Computed values

1. clean Cu(111) surface, trimethylaluminium adsorbed on a full inhibitor layer of acetic acid (bound by AcOH → C2H3O2* + ½ H2; 6.7 per nm²), 1.48 nm² surface unit cell, gas-phase pressure of 10 Pa: transition-state theory on r2SCAN+rVV10 (remark: not checked against measurements; with estimated vibrations) log10 of the fractional coverage of physisorbed or chemisorbed intact molecules in equilibrium with the gas at 250 °C, not counting reactions -8.9
2. monoclinic HfO2 (space group P21/c), Mg on Hf's site next to interstitial H, charge 0, spin 1/2, about C1 symmetry, nucleus: O with 1 H at 1.69 Å, 2 Hf at 2.06 to 2.10 Å and 1 Mg at 2.11 Å, 2.7 Å from the atom with the most spin: hybrid DFT (HSE06) (remark: this charge is never the stable one) isotropic ¹⁷O HFCC -8.35 MHz, A_dip(¹⁷O) (A∥ = A_iso + 2A_dip) -6.02 MHz, ¹⁷O quadrupole coupling constant 1.16 MHz, quadrupolar asymmetry parameter ηQ 0.71, N↑ − N↓ in the atom's Voronoi cell 0.034 electrons, s contribution to the site's PAW-sphere spin magnetisation 0.001 electrons
3. hydrogenated amorphous silicon carbonitride (SiCN:H) with 39% H (modelled as Si36N22C28H54), reaction Si-N + H2 → Si-H + H-N of one molecule with one Si-N bond, at one 1.77 Å bond picked as typical, with the attacked Si bonded to 1 N and 3 C, and the leaving N to 3 Si at angles of 113° and 119° to the bond: r2SCAN+rVV10 (remark: barely checked against measurements; the glass is a bond-switching model; probably about 0.2 eV too low, to judge by coupled cluster on molecules; the highest of 2 saddles) transition-state energy relative to the gas-phase molecule and pristine glass 2.63 eV, E_act with respect to the molecule's most favorable state next to the bond 2.72 eV
4. Cl–Ar pair (neutral atoms, isolated), lowest-energy state found, with respect to the isolated atoms: scalar-relativistic CCSD(T) (remark: not checked against measurements) interaction energy at a separation of 3 Å 0.014 eV
5. Br-substituted hydroxylated hexagonal La₂O₃(0001) (rearranged OH termination, 5.0 OH replaced per nm²), 1.20 nm² slab cell: r2SCAN+rVV10 (remark: a rebuilt layer, which a real surface needn't reach) broken back-bond count per simulation cell 1
6. amorphous multicomponent oxide with In, Ga and Zn cations in a mole ratio of 3:1:1, O atom (bonded to 2 In, 1 Ga and 1 Zn; 2.90 Å from the defect) at an O vacancy (charge +2; the missing O was bonded to 2 In, 1 Ga and 1 Zn; nearest metals Zn at 2.1 Å, In at 2.4 Å, Ga at 2.5 Å, In at 2.7 Å and Zn at 3.3 Å): HSE06 on r2SCAN geometries (remark: such values missed their lab check; a learned potential made the glass; includes a lasting rearrangement of the glass) ¹⁷O quadrupole coupling constant (C_Q) 3.42 MHz
7. Sn at the Σ7 (321)[-111] symmetric tilt grain boundary in bcc Mo, one solute atom per 0.93 nm²: DFT (r2SCAN) (remark: not checked against measurements) FS segregation energy with the solute in its most stable site on either fracture surface, substitutional site in bulk Mo as zero (negative = bound) -2.76 eV
8. a free-standing (111) film of 5 cation layers cut from cubic P-43m ZrO2, at +1.5% biaxial strain, bare, held to its symmetry: PBEsol on r2SCAN+rVV10 geometries (remark: not checked against measurements; keeps its phase only while its symmetry is held) surface formation energy (mean of both faces, relative to the equally strained crystal) 1.24 J m⁻², energy above the unstrained bulk P21/c phase 477.4 meV per cation, absolute difference in E_vac between the top and bottom surfaces 0.08 eV
9. Co–Tl pair (neutral atoms, isolated), lowest-lying state found, central collision (b = 0), energy in the centre-of-mass frame: scalar-relativistic MP2 (remark: not checked against measurements; lacks spin-orbit coupling, which matters here; far from CCSD(T), as second order isn't enough) classical turning point at 1 eV 1.922 angstrom, classical turning point at 3 eV 1.817 angstrom, classical turning point at 10 eV 1.628 angstrom
10. densified a-SiO₂, reaction Si-O + H2O → Si-OH + H-O of one molecule with one Si-O bond, at a typical Si–O–Si linkage of 131°, breaking bond 1.63 Å, target Si bonded to 4 O, leaving O to 2 Si: r2SCAN+rVV10 (remark: not checked against measurements; the glass is a bond-switching model; other bonds change too) E(pre-reaction complex) − E(empty glass) − E(free molecule) -0.18 eV
11. tantalum metal (Ta) (space group #229), lanthanum on a tantalum site at a coherent twin boundary (CTB) on (112), after a lateral shift from the ideal structure: RPBE on r2SCAN geometries (remark: not checked against measurements) segregation energy at the site closest to the fault plane (negative = bound) -0.124 eV, minimum segregation energy among sites near the fault, negative if attractive -0.111 eV
12. decomposition SiCl₃N(CH₃)₂* → SiCl₂N(CH₃)₂* + Cl* over MnP-structured RhSi (011), Si termination, axes b < a < c: RPBE//rev-vdW-DF2 (remark: not checked against measurements) reaction energy at infinite separation of the adsorbed species -1.46 eV
13. amorphous multicomponent oxide with In, Ga and Zn cations in a mole ratio of 1:3:2, Ga atom (bonded to 4 O; to 6 O without the defect; 2.20 Å from the defect) at an O vacancy holding one H (charge +1; as H on metal; the missing O was bonded to 2 In, 1 Ga and 1 Zn; nearest metals In at 2.1 Å, In at 2.2 Å, Ga at 2.2 Å, Zn at 2.6 Å and Zn at 3.6 Å): DFT (r2SCAN) (remark: such values missed their lab check; a learned potential made the glass) C_Q(⁷¹Ga) 27.5 MHz, ηQ 0.11
14. otherwise bare GaN(101̄0), reaction SiH3* + H* → SiH2* + H2(g) (elimination from an adsorbed fragment; the group's H leaves with the other site's H) at two bonded surface atoms (Ga-H and N-SiH3), in-plane supercell area 1.32 nm²: transition-state theory on ωB97M-V//r2SCAN+rVV10 (remark: not checked against measurements; the products lie above the transition state) log10 of the rate constant in s⁻¹ at 700 °C 1.9, log10 of the rate constant in s⁻¹ at 900 °C 3.9, log10 of the rate constant in s⁻¹ at 1100 °C 5.3
15. Si-Br cleavage reaction between the OH⁻ anion and halogen-etched silicon in aqueous media (cluster model: Si(SiH₃)₃-Br), 3 extra explicit H2O, [etchant] = 1 M, direct route, no adduct: PBE0-D3(BJ)/SMD//B3LYP-D4 (remark: this method missed its lab check; the change with temperature is unreliable; rough, as its top isn't a saddle) log10 of the Eyring rate constant per bond (s⁻¹) at 80 °C and 1 M etchant 4.7
16. sinoite (disilicon dinitride oxide), H in an interstitial position (Hᵢ), minimum-energy geometry along the jump path: hybrid DFT (HSE06) (remark: a rival form or path lies close; not checked against measurements) Ω_rel for q = -1 with EF at the valence-band maximum 4.9 Å3, charge-state -1 relaxation volume, Fermi level pinned to the conduction band edge -4.4 Å3